monoclinic HfO2 [P21/c], (Al_{Hf}–Nb_{Hf}) defect complex, charge +1, spin 1/2, about C1 symmetry, nucleus: O with 1 Al at 1.84 Å and 2 Hf at 2.04 to 2.14 Å, 2.65 Å from the atom with the most spin by r2SCAN on HSE06 geometries (remark: a lower, rearranged state exists; in a test radical the isotropic part was over 25% off the all-electron value) → ¹⁷O Fermi contact term -12.4 MHz, uniaxial hyperfine constant b of the oxygen-17 nucleus (A∥ = a + 2b) -11.2 MHz
corundum (Al2O3), (Ca_{Al}–Si_{Al}) defect complex, charge +2, spin 1, about C1 symmetry, nucleus: O with 4 Al at 1.87 to 2.20 Å and 1 O at 2.15 Å, with the most spin by r2SCAN on HSE06 geometries (remark: in a test radical the isotropic part was over 25% off the all-electron value) → ¹⁷O Fermi contact term -39.3 MHz, uniaxial hyperfine constant b of the oxygen-17 nucleus (A∥ = a + 2b) -39.9 MHz
baddeleyite (ZrO2), (Ge_{Zr}–Si_{Zr}) defect complex, charge -1, spin 1/2, about C1 symmetry, nucleus: O with 1 Ge at 1.85 Å and 2 Zr at 2.07 to 2.17 Å, 1.85 Å from the atom with the most spin by DD-PBE0 on HSE06 geometries (remark: this charge is never the stable one) → ¹⁷O Fermi contact term -51.7 MHz, uniaxial hyperfine constant b of the oxygen-17 nucleus (A∥ = a + 2b) -14.6 MHz, oxygen-17 quadrupole coupling constant (QCC) -3.75 MHz, integrated spin magnetization in the atom's Voronoi volume 0.086 electrons